| Crystal | System | Method | Remark | Result |
|---|---|---|---|---|
| the reaction CF3C(O)2CHC(O)O* → CF3C(O)O* + CHC(O)O* on Cu(111) | - | r²SCAN+rVV10//rev-vdW-DF2 | not checked against measurements | reaction energy at infinite separation of the adsorbed species -0.20 eV |
| B/P co-doped amorphous silica (3 B and 2 P per 14 Si, Si28B6P4O75 supercell) | reaction Si-O + H2O → Si-OH + H-O of one molecule with one Si-O bond, for cleavage of one 1.65 Å bond chosen for its low final-state energy, with attack on Si bound to 4 O and the leaving-group O joining 1 P and 1 Si at 137° | rev-vdW-DF2 on r²SCAN+rVV10 geometries | the same calculation in r2SCAN+rVV10 missed its lab check on reaction energies; the glass is a bond-switching model | energy change on reaction, starting from the free gas and the gas-free glass (negative when favoured) -0.47 eV |
| fluorinated α-Al2O3(0001), θ(F) = 15.3 nm⁻² | ligand transfer F* + AlCl(CH3)2 → CH3* + AlFCl(CH3), which hands CH3 to a top Al atom (originally bonded to 3 O and 3 F), 1.37 nm² surface cell | RPBE//r²SCAN+rVV10 | not checked against measurements; a surface atom is also pulled from its site; the product has a lower form | energy of reaction between the separated reactants and the separated products 1.42 eV; desorption energy of the gaseous reaction product 0.66 eV |
| Ti(N(CH3)2)2Cl2 + Al(CH3)2 → Ti(N(CH3)2)2Cl + Al(CH3)2Cl (all species adsorbed on γ-TiAl(110), Al termination) | - | r²SCAN+rVV10//rev-vdW-DF2 | this method puts whole depositions too far uphill; the slab's lower magnetic state isn't used | reaction energy at infinite separation of the adsorbed species -0.20 eV |